Simulation summary

Calculations on SbAs₂ [P-3m1] with r²SCAN yield a theoretical bandgap of 0.00 eV.
Calculations on ScZnAl [P4₁22] with r²SCAN yield a mean atomic volume of 17.2 Å^3/atom.
With r2SCAN+U, quasi-harmonic to first order, we obtain for MnB₂O₄ [I-4] an orientation-averaged CLTE at room temperature calculated with r²SCAN+U of 4.7 ppm/°C, a mean linear thermal expansion coefficient from 300 to 1000 K calculated with r2SCAN+U of 6.8 ppm/°C and a mode-averaged Gruneisen parameter ⟨γ⟩ at room temperature calculated with r²SCAN+U of 0.95.
With PBE, we obtain for GdYN2 [R-3m] a ρ_calc of 7.53 g/cm^3, a decomposition energy (negative if stable) of 3 meV atom⁻¹, a cohesive energy of 6.23 eV/atom and a density of states at the Fermi level of 0.02 per eV per atom.
Calculations on Lu₃AuN [Pm-3m] with r²SCAN yield a maximum local magnetic moment of 0.09 μ_B, a magnetization of 0.10 T, an abs((N_↑ − N_↓)/(N_↑ + N_↓)) at E_F of 70 % and a lowest energy among non-FM spin configurations, referenced to FM of 8 meV per magnetic atom.
With PBE, we obtain for RbCrF₃ [I4/mcm] a ρ_calc of 3.95 g/cm^3, a decomposition energy (negative if stable) of 113 meV atom⁻¹ and a cohesive energy of 4.16 eV/atom.
With r2SCAN+rVV10, we obtain for MgAgSb [F-43m] a bulk modulus K of 57 GPa.
With r2SCAN+U, we obtain for Cr(SO₄)F [C2/c] a ρ_calc of 3.35 g/cm^3.
With PBEsol+DMFT at 600 K with J = 0.41 eV and a fixed double counting, we obtain for Fe₄TlSb₁₂ skutterudite (j: 0.41, double counting: fixed, kelvin: 600) a magnetic-ion PDOS normalized to the total DOS at the poorer DMFT gap edge (0 when the gap is absent or determined by a wide band) of 0.0 %.
With r2SCAN+rVV10, we obtain for NpSI [Pmmn] a net magnetization of 0.00 Bohr magnetons per atom.
Calculations on TiMn₅Cu₃Sn [Cm] with r2SCAN+rVV10 yield a mean atomic volume of 14.4 Å^3/atom.
With HSE06, we obtain for Cs2TlGaF6 [R3] a theoretical min. direct gap of 6.83 eV.